4H-SiC, indium-on-silicon substitution (site 2 of 2), 1 of 16 replaced | GGA-PBE | ΔE_sub: 4.4 eV
cubic BaF2 in Fm-3m, Pb substituting for Ba, 1 in 8 | r2SCAN meta-GGA | ΔE_sub: 4.9 eV
ScGaAlN3 in I4mm, mercury-on-aluminum substitution, (001)-oriented, in-plane biaxial strain of -2%, 1 of 5 sites doped | GGA-PBE (remark: doubtful: it includes the strain energy of another functional's geometry) | ΔE_sub: 6.8 eV
Ga2PAs in P3m1, germanium-on-gallium substitution (site 1 of 6), 1 of 18 replaced | GGA-PBEsol | ΔE_sub: 1.3 eV